Calculated properties

When the band of the bend of OH bonded to Ga and In (the lower in wavenumber of 2 such; one mode per cell) at the reacting site before the step O-H* + Si2Cl6 → O-Si(SiCl3)Cl2* + HCl (SiCl3 = trichlorosilyl) on InGaZnO4 (amorphous, surface OH: 6.9 nm⁻²) (1.2 nm² cell) is calculated with r2SCAN+rVV10 (remark: not checked against measurements; one small patch, and a learned potential made the glass; less sure, as it couples to atoms that were held), the IR band intensity per simulation cell (electric field along the surface normal) is 17 km/mol.
When the band of the bend of OH bonded to Ge (the higher in wavenumber of 2 such; one mode per cell) at the reacting site after the step Ge-O-H* + HfCl4 → Ge-O-HfCl3* + HCl (earlier: GeCl4 binds at O-H and loses Cl as HCl, then H2O replaces the grafted group's Cl with OH, releasing HCl (three times)) on Q³ α-cristobalite SiO2(101) surface (4.9 SiOH nm⁻²) (1.6 nm² cell) is calculated with rev-vdW-DF2 (remark: not checked against measurements; the product may have lower forms), the IR band intensity per simulation cell (electric field along the surface normal) is 9.7 km/mol.
When the band of the N-C stretch of CH3 bonded to N (mixed with the N-C stretch of CH2 bonded to C and N; rock of CH3 bonded to C; the highest in wavenumber of 3 such; one mode per cell) at the reacting site after the step Hf(NEtMe)4 → Hf(NEtMe)3* + NEtMe* on clean Ge(100)-p(2×2) with buckled dimers (1.3 nm² cell) is calculated with rev-vdW-DF2 (remark: not checked against measurements; the product may have lower forms), the IR band intensity per simulation cell (electric field along the surface normal) is 0.2 km/mol.
When the band of the bend of SiH bonded to three Si (2 modes per cell) at the reacting site before the step Si-H* + HfCl4 → Si-Cl* + HfHCl3 on H-terminated Si(100)-(2×1) (one H per dimer atom) (1.2 nm² cell) is calculated with r2SCAN+rVV10 (remark: not checked against measurements), the IR band intensity per simulation cell (electric field along the surface normal) is 0.2 km/mol.
When the band of the rock of NH2 bonded to Si (4 modes per cell) at the reacting site before the step N-H* + Hf(NMe2)4 → N-Hf(NMe2)3* + HNMe2 on β-Si3N4(10-10) with 4.5 NH2 and 4.5 NH per nm² (1.3 nm² cell) is calculated with rev-vdW-DF2 (remark: not checked against measurements), the IR band intensity per simulation cell (electric field along the surface normal) is 0.3 km/mol.
When the band of the O-H stretch of hydrogen-bonded OH bonded to two Zr (one mode per cell) at the reacting site before the step O-H* + O-HfCl3* → (O)2HfCl2* + HCl (earlier: HfCl4 binds at O-H and loses Cl as HCl) on ZrO2(-111) (monoclinic, hydroxylated, 4.5 bridging OH/nm²) (1.3 nm² cell) is calculated with DFT (PBEsol) (remark: not checked against measurements), the IR band intensity per simulation cell (electric field along the surface normal) is 59 km/mol.
We ran DFT (PBEsol) on the band of the C-H stretch of CH2 bonded to two Mo and O (the lower in wavenumber of 2 such; one mode per cell) at the reacting site after the step OMe* → H2C=O* + H* (earlier: OMe is adsorbed alone) on clean Mo(110) (1.1 nm² cell) (remark: not checked against measurements; the product may have lower forms) and found that its IR band intensity per simulation cell (electric field along the surface normal) is 0.2 km/mol.
When the band of the symmetric Ru-F stretch of F bonded to three Ru (2 modes per cell) at the reacting site after the step WF5* → WF4* + F* (earlier: WF6 dissociates at its bond to F) on bare Ru(0001) (1.0 nm² cell) is calculated with DFT (PBEsol) (remark: not checked against measurements; the product may have lower forms), the IR band intensity per simulation cell (electric field along the surface normal) is 8.0 km/mol.
We ran rev-vdW-DF2 on the band of the O-H stretch of hydrogen-bonded OH bonded to two Al (the higher in wavenumber of 2 such; one mode per cell) at the reacting site after the step O-H* + HfCl4 → O-HfCl3* + HCl on Al2O3 (amorphous, surface OH: 7.2 nm⁻²) (1.1 nm² cell) (remark: not checked against measurements; one small patch, and a learned potential made the glass; other bonds also changed, which the equation doesn't show; the product may have lower forms) and found that its IR band intensity per simulation cell (electric field along the surface normal) is 69 km/mol.
We ran DFT (PBEsol) on the band of the symmetric Si-Cl stretch of Cl bonded to Si (mixed with the Hf-O stretch of O bonded to three Hf and Si; skeletal bend at Si bonded to two Cl, two O and Si; the lower in wavenumber of 2 such; one mode per cell) at the reacting site after the step O-H* + Si2Cl6 → O-Si(SiCl3)Cl2* + HCl (SiCl3 = trichlorosilyl) on hydroxylated m-HfO2(-111) with 2.3 terminal and 2.3 bridging OH groups per nm² (1.3 nm² cell) (remark: not checked against measurements; the product may have lower forms) and found that its IR band intensity per simulation cell (electric field along the surface normal) is 11 km/mol.